Task: estimate the PBEsol on HSE06 geometries result for interstitial Mn in diamond cubic Si (Fd-3m) (charge 0, spin 3/2, about C3v symmetry, nucleus: Si with 4 Si at 2.32 to 2.38 Å and 1 Mn at 2.48 Å, 2.48 Å from the atom with the most spin).
Answer: N↑ − N↓ in the atom's Voronoi cell 0.066 electrons

Task: estimate the HSE06 result for the O-O pair (O_i–O_i) in hafnium zirconate (Pc, monoclinic) (polar orthorhombic phase, Hf and Zr in alternate (001) planes, charge -1, spin 1/2, about C1 symmetry, nucleus: Hf with 8 O at 2.03 to 2.31 Å, 4.31 Å from the atom with the most spin) (remark: this charge is never the stable one).
Answer: N↑ − N↓ in the atom's Voronoi cell 0.016 electrons, l = 1 component of the spin population in the atom's PAW sphere 0.002 electrons and d contribution to the site's PAW-sphere spin magnetisation 0.013 electrons

Q: What does DD-PBE0 on HSE06 geometries give for the Mg-N pair (MgHf–NO) in m-hafnium dioxide (charge +2, spin 1/2, on the O site with 3 Hf at a mean 2.08 Å, about C1 symmetry, nucleus: Hf with 7 O at 2.03 to 2.44 Å, 3.51 Å from the atom with the most spin)?
A: The N↑ − N↓ in the atom's Voronoi cell is 0.004 electrons.

Q: What does HSE06 give for interstitial Ti in 4H-SiC (P63mc) (4H polytype, charge +2, spin 1, about C3v symmetry, nucleus: Si with 4 C at 1.78 to 2.05 Å and 1 Ti at 2.22 Å, 2.22 Å from the atom with the most spin, mean of 3 alike)?
A: The N↑ − N↓ in the atom's Voronoi cell is 0.052 electrons, the l = 1 component of the spin population in the atom's PAW sphere is 0.006 electrons and the d contribution to the site's PAW-sphere spin magnetisation is 0.022 electrons.

Task: estimate the r2SCAN on HSE06 geometries result for the In vacancy (VIn) in zinc-blende indium(III) phosphide (F-43m, cubic) (charge 0, spin 1/2, about Cs symmetry, nucleus: In with 3 P at 2.59 to 2.70 Å and 1 In at 3.09 Å, 3.65 Å from the atom with the most spin, mean of 2 alike) (remark: a lower, rearranged state exists; the state is in doubt).
Answer: N↑ − N↓ in the atom's Voronoi cell 0.060 electrons

Task: estimate the PBEsol on HSE06 geometries result for P on Si's site in HfSiO4 (I41/amd) (charge 0, spin 1/2, about C2 symmetry, nucleus: Hf with 8 O at 2.11 to 2.30 Å, 3.01 Å from the atom with the most spin, mean of 2 alike) (remark: this charge is never the stable one).
Answer: N↑ − N↓ in the atom's Voronoi cell 0.009 electrons

Q: What does DD-PBE0 on HSE06 geometries give for interstitial C in β-Si3N4 (P63/m) (charge +1, spin 1/2, about C1 symmetry, nucleus: Si with 4 N at 1.70 to 1.74 Å, 2.42 Å from the atom with the most spin)?
A: The N↑ − N↓ in the atom's Voronoi cell is 0.024 electrons.

Task: estimate the HSE06 result for interstitial Cu in α-quartz SiO2 (P3221) (charge +2, spin 1/2, about C1 symmetry, nucleus: Si with 4 O at 1.57 to 1.69 Å, 2.76 Å from the atom with the most spin, the lower in isotropic coupling's size of 2 such).
Answer: N↑ − N↓ in the atom's Voronoi cell -0.001 electrons and d contribution to the site's PAW-sphere spin magnetisation -0.001 electrons

Task: estimate the PBEsol on HSE06 geometries result for the C-vacancy pair (CO–VO) in monoclinic zirconium oxide (P21/c, monoclinic) (charge +1, spin 1/2, on the O site with 4 Zr at a mean 2.21 Å and the O site with 3 Zr at a mean 2.09 Å, about C1 symmetry, nucleus: Zr with 6 O at 2.06 to 2.32 Å and 1 C at 2.39 Å, 2.39 Å from the atom with the most spin) (remark: this charge is never the stable one).
Answer: N↑ − N↓ in the atom's Voronoi cell 0.028 electrons

Q: What does r2SCAN on HSE06 geometries give for the H interstitial (H_i) in zinc-blende SiGe (an ordered alloy, charge 0, spin 1/2, about C3v symmetry, nucleus: Si with 4 Ge at 2.40 to 2.41 Å, 6.11 Å from the atom with the most spin, mean of 3 alike) (remark: this charge is never the stable one; probably depends on the cell's size; sensitive to the k-mesh)?
A: The N↑ − N↓ in the atom's Voronoi cell is 0.009 electrons.

Q: What does DD-PBE0 on HSE06 geometries give for the vacancy-H pair (V_Ga–H_i) in zinc-blende gallium(III) arsenide (F-43m, cubic) (charge -1, spin 1/2, about Cs symmetry, nucleus: As with 4 Ga at 2.45 to 2.47 Å, 4.15 Å from the atom with the most spin, mean of 2 alike) (remark: probably depends on the cell's size)?
A: The N↑ − N↓ in the atom's Voronoi cell is 0.022 electrons.

Q: What does r2SCAN on HSE06 geometries give for a Mn substitutional on Ga (MnGa) in beta-gallia (charge +1, spin 3/2, on the Ga site with 6 O at a mean 2.00 Å, about Cs symmetry, nucleus: Mn with 6 O at 1.87 to 1.97 Å, part of the defect and with the most spin)?
A: The N↑ − N↓ in the atom's Voronoi cell is 2.850 electrons.

Q: What does r2SCAN on HSE06 geometries give for the O vacancy (VO) in hexagonal lanthanum(III) oxide (charge -1, spin 1/2, on the O site with 6 La at a mean 2.73 Å, about C3v symmetry, nucleus: La with 6 O at 2.37 to 2.85 Å, 3.72 Å from the atom with the most spin, mean of 3 alike) (remark: this charge is never the stable one; the defect's images may have set the spin's place)?
A: The N↑ − N↓ in the atom's Voronoi cell is 0.079 electrons.

Q: What does r2SCAN on HSE06 geometries give for the Al vacancy (VAl) in α-aluminium oxide (charge +2, spin 3/2, about C1 symmetry, nucleus: O with 4 Al at 1.88 to 2.04 Å, 5.12 Å from the atom with the most spin) (remark: a lower, rearranged state exists; the state is in doubt)?
A: The N↑ − N↓ in the atom's Voronoi cell is 0.196 electrons.

Task: estimate the HSE06 result for a Cu substitutional on Si (CuSi) in disilicon dinitride oxide (Cmc21, orthorhombic) (charge -1, spin 1, about C1 symmetry, nucleus: Si with 1 O at 1.63 Å and 3 N at 1.69 to 1.74 Å, 3.14 Å from the atom with the most spin).
Answer: N↑ − N↓ in the atom's Voronoi cell 0.005 electrons, l = 0 projected spin population in the atom's PAW sphere -0.001 electrons, l = 1 component of the spin population in the atom's PAW sphere -0.001 electrons and d contribution to the site's PAW-sphere spin magnetisation 0.004 electrons

Q: What does r2SCAN on HSE06 geometries give for a Mg substitutional on Sn (MgSn) in tetragonal rutile stannic oxide (charge -1, spin 1/2, about Cs symmetry, nucleus: Sn with 6 O at 2.01 to 2.08 Å, 4.66 Å from the atom with the most spin)?
A: The N↑ − N↓ in the atom's Voronoi cell is -0.001 electrons.

Q: What does r2SCAN on HSE06 geometries give for a substitutional N impurity (NGe) in diamond-cubic germanium (Fd-3m, cubic) (at the measured lattice, charge 0, spin 1/2, about C3v symmetry, nucleus: Ge with 4 Ge at 2.45 to 2.48 Å, 4.21 Å from the atom with the most spin, mean of 3 alike) (remark: probably depends on the cell's size; sensitive to the k-mesh)?
A: The N↑ − N↓ in the atom's Voronoi cell is 0.009 electrons.